Calculated properties

rev-vdW-DF2//r2SCAN+rVV10 predicts that the reaction O-H* + MoCl5 → O-MoCl4* + HCl at a full inhibitor layer of bis(dimethylamino)dimethylsilane (bound by SiMe2(NMe2)2 + H* → SiC4H12N* + C2H7N; 2.0 per nm²) on amorphous MoO3 with 4.1 × 10¹⁴ OH/cm² (model of Mo native oxide) (slab cell with a surface area of 1.46 nm²) (remark: not checked against measurements; from a constrained structure, not a true saddle; its electronic state is in doubt; one patch of a glass that a learned potential made) has an E_TS relative to the separated reactants of -0.09 eV and a ΔE_TS, inhibited minus uninhibited surface, each at its best site of 0.12 eV.

transition-state theory on r2SCAN+rVV10 gives the reaction Y(MeCp)3 → Y(MeCp)2* + MeCp* (Y(MeCp)3 = tris(methylcyclopentadienyl)yttrium) at a full inhibitor layer of aniline (bound by aniline → C6H6N* + ½ H2; 4.5 per nm²), less one molecule per cell, on bare TiN(100) surface (1.78 nm² supercell, gas pressure 10 Pa) (remark: not checked against measurements; a surface atom is drawn up, over an unknown barrier; from a constrained structure, not a true saddle; the final products' energy is unknown; with estimated vibrations) a log10 of the net rate per site in s⁻¹ at 150 °C, for this reaction in the absence of competing ones of -76.9, a log10 of the net rate per site in s⁻¹ at 250 °C, for this reaction in the absence of competing ones of -62.7 and a log10 of the net rate per site in s⁻¹ at 350 °C, for this reaction in the absence of competing ones of -53.0.

optB88-vdW//r2SCAN+rVV10 gives the reaction [C5H14NSi]* + Cu(hfac)2 → hfac* + [C5H14NSi]Cu(hfac)* (Cu(hfac)2 = bis(hexafluoroacetylacetonato)copper) at a full inhibitor layer of (dimethylamino)trimethylsilane (bound by SiMe3(NMe2) → SiC5H14N* + ½ H2; 1.9 per nm²) on bare Ru(0001) (1.57 nm² cell) (remark: not checked against measurements; from a constrained structure, not a true saddle; the adsorbed precursor is ionized, so this holds only at about one per cell) an activation energy E_a referenced to the adsorbed state of 0.92 eV.

transition-state theory on rev-vdW-DF2//r2SCAN+rVV10 gives the reaction Ru(dmbd)(CO)3 → Ru(dmbd)(CO)2* + CO (Ru(dmbd)(CO)3 = tricarbonyl(2,3-dimethylbutadiene)ruthenium) on hydroxylated monoclinic HfO2(-111), with 2.3 terminal OH and 2.3 bridging OH per nm² (1.31 nm² cell, gas at 10 Pa) (remark: this method missed its lab check on sticking probabilities; with estimated vibrations) a log10 of the net rate per site in s⁻¹ at 150 °C, for this reaction in the absence of competing ones of -10.6, a log10 of the net rate per site in s⁻¹ at 250 °C, for this reaction in the absence of competing ones of -8.9, a log10 of the net rate per site in s⁻¹ at 350 °C, for this reaction in the absence of competing ones of -7.7 and a log10 of the net rate per site in s⁻¹ at 450 °C, for this reaction in the absence of competing ones of -6.8.

transition-state theory on HSE06-D3(BJ)//r2SCAN+rVV10 gives WOCl4 adsorbed on a full inhibitor layer of (dimethylamino)trimethylsilane (bound by SiMe3(NMe2) + H* → SiC3H9* + C2H7N; 2.7 per nm²), less one molecule per cell, on amorphous Al2O3 with 7.2 OH per nm² (1.11 nm² cell) (remark: not checked against measurements; one patch of a glass that a learned potential made; the adsorbed precursor has a lower state, perhaps behind a barrier; the slab has a lower form; with estimated vibrations) an Arrhenius activation energy of molecular desorption at 400 °C of 1.52 eV, a log10 of the molecular desorption rate constant in s⁻¹ at 250 °C of 3.0, a log10 of the molecular desorption rate constant in s⁻¹ at 400 °C of 6.3 and a log10 of the molecular desorption rate constant in s⁻¹ at 550 °C of 8.4.

r2SCAN+rVV10 predicts that the reaction Hf(MeCp)2Me2 → C14H19Hf* + H* (by C-H scission; Hf(MeCp)2Me2 = dimethylbis(methylcyclopentadienyl)hafnium) at a full inhibitor layer of acetylacetone (enol) (bound by Hacac → C5H7O2* + ½ H2; 2.7 per nm²), less one molecule per cell, on bare W(110) (1.48 nm² cell) (remark: not checked against measurements) has an E_TS relative to the separated reactants of -0.58 eV, an activation energy E_a referenced to the adsorbed state of 0.97 eV, a ΔE_TS, inhibited minus uninhibited surface, each at its best site of 2.01 eV and an E(adsorbed products) − E(separated reactants) of -1.74 eV.

r2SCAN+rVV10 predicts that the reaction HfCl4 → HfCl3* + Cl* at a full inhibitor layer of aniline (bound by aniline → C6H6N* + ½ H2; 3.9 per nm²), less one molecule per cell, on (110)-oriented Mo with a (2×1) superstructure of O in threefold hollows (one O per two surface Mo atoms) (slab cell with a surface area of 1.82 nm²) (remark: not checked against measurements) has an E(adsorbed products) − E(separated reactants) of -1.24 eV.

r2SCAN+rVV10 predicts that a full inhibitor layer of isopropanol (bound by iPrOH → C3H7O* + ½ H2) on clean Cu(111) surface (A = 1.48 nm², θ = 3.4 molecules nm⁻²) (remark: this method missed its lab check on layers' densities and losses) has a total reaction energy of the layer divided by its number of molecules of -0.67 eV.

transition-state theory on HSE06-D3(BJ)//r2SCAN+rVV10 predicts that the reaction AlHMe2 → AlC2H6* + H* (AlHMe2 = hydridodimethylaluminium) on amorphous SiO2 surface bearing 4.1 OH groups per nm² (1.45 nm² supercell, gas pressure 10 Pa) (remark: r2SCAN+rVV10 missed its lab check on sticking probabilities; one patch of a glass that a learned potential made; the slab has a lower form; with estimated vibrations) has a common logarithm of the forward reaction rate coefficient (per second, from the adsorbed state) at 250 °C of 1.6.

optB88-vdW//r2SCAN+rVV10 predicts that the reaction N-H* + Hf(NMe2)4 → N-Hf(NMe2)3* + HNMe2 (Hf(NMe2)4 = tetrakis(dimethylamido)hafnium) at a full inhibitor layer of octylphosphonic acid (bound by OctPO3H2 + NH2* → PC8H18O3* + NH3; 4.3 per nm²), less one molecule per cell, on amorphous Si3N4 with 4.3 NH2 and 4.3 NH per 100 Å² of surface (slab cell with a surface area of 1.16 nm²) (remark: not checked against measurements; from a constrained structure, not a true saddle; its edge-sharing tetrahedra may be unusually reactive; one patch of a glass that a learned potential made; the reference layer relaxed to a lower form; the slab has a lower form) has an E_TS relative to the separated reactants of 4.62 eV, an activation energy E_a referenced to the adsorbed state of 5.55 eV and a ΔE_TS, inhibited minus uninhibited surface, each at its best site of 5.56 eV.

rev-vdW-DF2//r2SCAN+rVV10 gives the reaction O-H* + Hf(NMe2)4 → O-Hf(NMe2)3* + HNMe2 (Hf(NMe2)4 = tetrakis(dimethylamido)hafnium) at a full inhibitor layer of bis(dimethylamino)dimethylsilane (bound by SiMe2(NMe2)2 + H* → SiC4H12N* + C2H7N; 2.8 per nm²) on OH-terminated wz-CoO(0001), 5.7 bridge-bonded OH per nm², a model for cobalt's native oxide (slab cell with a surface area of 1.40 nm²) (remark: not checked against measurements; from a constrained structure, not a true saddle; this method nearly closes the oxide's gap) an E_TS relative to the separated reactants of 5.25 eV and an activation energy E_a referenced to the adsorbed state of 5.82 eV.

transition-state theory on optB88-vdW//r2SCAN+rVV10 predicts that the reaction O-H* + Hf(NMe2)4 → O-Hf(NMe2)3* + HNMe2 (Hf(NMe2)4 = tetrakis(dimethylamido)hafnium) at a full inhibitor layer of bis(dimethylamino)dimethylsilane (bound by SiMe2(NMe2)2 + H* → SiC4H12N* + C2H7N; 1.9 per nm²) on model Ru native oxide: disordered RuO2 overlayer on Ru(0001), 3.8 OH per nm² (1.57 nm² supercell, gas pressure 10 Pa) (remark: not checked against measurements; from a constrained structure, not a true saddle; its electronic state is in doubt; one patch of a glass that a learned potential made; the top may be a constrained point on the way into the layer; with estimated vibrations) has an Arrhenius parameter E_a for the rate constant from the adsorbed state at 250 °C of 0.94 eV, a common logarithm of the forward reaction rate coefficient (per second, from the adsorbed state) at 250 °C of 4.1, a log10(k_rev/s⁻¹) at 250 °C of 3.6 and a decadic logarithm of the reaction probability per incident molecule at 250 °C of -8.3.

r2SCAN+rVV10 predicts that the reaction CoCp2 → C10H9Co* + H* (by C-H scission; CoCp2 = bis(cyclopentadienyl)cobalt) at a full inhibitor layer of butanethiol (bound by BuSH → C4H9S* + ½ H2; 6.1 per nm²), less one molecule per cell, on bare Co(0001) (1.47 nm² cell) (remark: not checked against measurements; a higher saddle may lie on the way; an unconfirmed saddle) has an E_TS relative to the separated reactants of 0.81 eV, an activation energy E_a referenced to the adsorbed state of 1.34 eV and a ΔE_TS, inhibited minus uninhibited surface, each at its best site of 1.81 eV.

transition-state theory on rev-vdW-DF2//r2SCAN+rVV10 predicts that the reaction C4H12NSi* → CH3* + C3H9NSi* at a full inhibitor layer of bis(dimethylamino)dimethylsilane (bound by SiMe2(NMe2)2 → SiC4H12N* + C2H6N*; 1.3 per nm²) on bare TaN(100) (cubic, distorted) (slab cell with a surface area of 1.54 nm²) (remark: r2SCAN+rVV10 missed its lab check on layers' densities and losses; a structure isn't fully relaxed; its electronic state is in doubt; the ideal slab's distortion is peculiar to this cell; the products may lie far above their lowest places; with estimated vibrations) has a log10(k_rev/s⁻¹) at 250 °C of 3.5.